First-principles data

r2SCAN+rVV10 on r2SCAN geometries predicts that brittle cleavage parallel to the (11-20) crystallographic plane of molybdenum monophosphide (P-6m2) (WC-type structure, cut between atomic planes 1.62 Å apart, with Mo and P outermost on both sides) (remark: not checked against measurements; r2SCAN probably overstates the clean faces' magnetism) has a sum of the unrelaxed surface energies of the two cleavage faces (γ<sub>1</sub> + γ<sub>2</sub>) of 6.27 J m⁻² and a critical stress σ<sub>c</sub> for rigid cleavage, estimated at the r²SCAN peak-stress opening of 42.2 GPa.
r2SCAN+rVV10 gives the reaction H2(g) + Cl* → H* + HCl(g) (exchange with a surface group; the molecule's H atom bonds to the surface group's Cl atom, and the rest of the molecule stays on the surface) at a surface In atom on otherwise unpassivated InP(110) surface (a neighbouring P bears H, 1.47 nm² cell) (remark: the saddle covers only part of the step) a TS distance between the H and Cl atoms that become bonded of 2.95 Å, a d(H–H) at the TS (bond cleaved) of 0.74 Å, a TS bond length of the In–Cl bond that is cleaved of 2.68 Å and a lower bound on the imaginary mode frequency at the first-order saddle point of 43 1/cm.
DFT-r2SCAN predicts that Fe<sub>i</sub> in MgZn<sub>7</sub>Se<sub>8</sub> (F-43m) (an ordered alloy) has a nearest-neighbour distance d<sub>NN</sub> of Fe (neighbour: Se), charge +3 of 2.41 Å, a nearest-neighbour distance d<sub>NN</sub> of Fe (neighbour: Se), charge +2 of 2.44 Å, a nearest-neighbour distance d<sub>NN</sub> of Fe (neighbour: Se), charge +1 of 2.39 Å and a nearest-neighbour distance d<sub>NN</sub> of Fe (neighbour: Se), charge 0 of 2.39 Å.
RPBE//rev-vdW-DF2 gives the reaction CCO* → C2* + O* on Rh(111) precovered with 3.0 CHC per nm² (1.01 nm² cell) (remark: not checked against measurements) a reaction energy at infinite separation of the adsorbed species of 1.58 eV.
r2SCAN+rVV10 predicts that an initially bare α-MoO<sub>3</sub>(010) slab carrying 5.4 adsorbed HF per nm² (1.29 nm² cell) (remark: a rebuilt layer, which a real surface needn't reach; the slab may be too thin) has a broken back-bond count per simulation cell of 7.
LC-ωPBE-D3(BJ)/SMD//B3LYP-D4 predicts that aqueous-phase Si–N bond breaking by H<sub>3</sub>PO<sub>4</sub> in silicon nitride modeled by the Si(NHSiH<sub>3</sub>)(NH<sub>2</sub>)<sub>2</sub>-NH<sub>2</sub> cluster (3 further explicit waters, etchant at 1 mol/L, associative path) (remark: this method missed its lab check; ωB97M-V's Si-N barriers are far below those from measured etch rates) has a Gibbs free energy of activation ΔG‡ at 25 °C for the greatest climb from the reactants or any previously reached minimum (whether or not on the path) of 42.8 kJ/mol.
PBEsol ΔSCF on r2SCAN+rVV10 geometries gives a C atom (in C6H17HfN2O; bonded to 3 H and C; one of 2 alike) of the adsorbed product of the step O-Hf(NEtMe)3* + H2O → O-Hf(NEtMe)2(OH)* + HNEtMe (earlier: Hf(NEtMe)4 binds at O-H and loses NEtMe as HNEtMe) on hydroxylated monoclinic ZrO2(001), with 7.5 bridging OH per nm² (coverage 0.93 per nm²) (remark: not checked against measurements; the product may have lower forms) a C 1s binding energy shift relative to C bonded to 3 H and one C in gas-phase Hf(NEtMe)4 of -0.66 eV.
G0W0@ωB97X-D3(BJ)//ωB97X-D3(BJ) predicts that gaseous MoBr2(CO)2 (name: dibromodicarbonylmolybdenum) (remark: not checked against measurements) has an electron binding energy of occupied level 1, numbered downward from the highest with degenerate levels taken together of 8.6 eV, an electron binding energy of occupied level 2, numbered downward from the highest with degenerate levels taken together of 9.1 eV, an electron binding energy of occupied level 3, numbered downward from the highest with degenerate levels taken together of 9.7 eV, an electron binding energy of occupied level 4, numbered downward from the highest with degenerate levels taken together of 10.8 eV, an electron binding energy of occupied level 5, numbered downward from the highest with degenerate levels taken together of 11.1 eV and an electron binding energy of occupied level 6, numbered downward from the highest with degenerate levels taken together of 11.3 eV.
rev-vdW-DF2//r2SCAN+rVV10 gives the etch step (*Si)3Si(OCH3) + H2O(g) → (*Si)2Si(OCH3)(OH) + *SiH (H2O breaking the Si-Si back bond) on H-terminated Si(111) (one H per surface Si atom) (1.15 nm² cell) (remark: not checked against measurements) a pre-reaction adsorption energy (negative = favorable) of -0.27 eV and a relative energy of the product (separated reactants = 0) of 0.00 eV.
r2SCAN on r2SCAN+rVV10 geometries predicts that a free-standing (111) slab of monoclinic (P21/c) Hf<sub>0.5</sub>Zr<sub>0.5</sub>O<sub>2</sub> with 6 cation layers (Hf and Zr in alternate planes, bare, doped with 2 N for O and 1 O vacancy per 49 Å² cell, dopants in the second cation layer) (remark: the same calculation in r2SCAN+rVV10 missed its lab check; includes a lasting rearrangement of the host) has an E<sub>seg</sub> relative to the film center (negative favors segregation) of -0.381 eV per N.
harmonic transition-state theory on rev-vdW-DF2 gives CoI<sub>2</sub>* → CoI* + I* on Co/Si-terminated CoSi<sub>2</sub>(110) (remark: this method missed its lab check on barriers; DFT didn't follow the whole path) a log10 k<sub>f</sub>(200 °C) in s⁻¹ of 12.0, a log10 k<sub>f</sub>(300 °C) in s⁻¹ of 12.2, a log10 k<sub>f</sub>(400 °C) in s⁻¹ of 12.3 and a log10 of the reverse rate coefficient in s⁻¹ per surface site at 300 °C, for unit coverages of the reacting species of 3.0.
DD-RSH-CAM gives B<sub>i</sub> in Al<sub>8</sub>SbAs<sub>7</sub> (F-43m) (an ordered alloy) (remark: a lower state may be missing; this method missed its lab check) a (+1/-1) defect level above the top of the valence band of 1.36 eV and a (+1/-1) defect level below the bottom of the conduction band of 0.42 eV.